First-principles data

## Ni2H (P-3m1), neutral vacancy on the H sublattice (V_H), 27-atom cell
r²SCAN results
electronic DOS in a window of about ±0.4 eV centered on the Fermi energy: 1.052 states/eV per atom
spin polarisation in the vicinity of the Fermi level: -63.87 %
net spin magnetic moment per cell: 7.743 μB
largest local magnetic moment (spin contribution): 0.595 μB

## TaW5Mo3 (P-1), neutral vacancy on the Mo sublattice (V_Mo) (site 1 of 4), 36-atom cell
HSEsol results
electronic DOS in a window of about ±0.4 eV centered on the Fermi energy: 0.398 states/eV per atom

## V5S8 (C2/m), In substituting for vanadium (In_V) (site 3 of 3), 1 in 10
r²SCAN results
remark: doubtful: the cells may be in different spin or electronic states, so their differences needn't come from the stated change
electronic DOS in a window of about ±0.4 eV centered on the Fermi energy: 0.378 states/eV per atom

## BaLaZn2Si2 (P-3m1)
LDA results
electronic DOS in a window of about ±0.4 eV centered on the Fermi energy: 0.549 states/eV per atom

## LaNi6Si4 (P-6m2), neutral vacancy on the Si sublattice (V_Si) (9-fold site), 33-atom cell
r2SCAN+rVV10 results
electronic DOS in a window of about ±0.4 eV centered on the Fermi energy: 0.542 states/eV per atom

## Nb4W2RuCu (R-3m)
optB88-vdW results
electronic DOS in a window of about ±0.4 eV centered on the Fermi energy: 0.620 states/eV per atom

## ScCu6O8 (Fm-3m), neutral vacancy on the Cu sublattice (V_Cu), 30-atom cell
HISS results
electronic DOS in a window of about ±0.4 eV centered on the Fermi energy: 0.327 states/eV per atom

## Lu4Ru7Ge6 (Im-3m)
HSE results
electronic DOS in a window of about ±0.4 eV centered on the Fermi energy: 0.528 states/eV per atom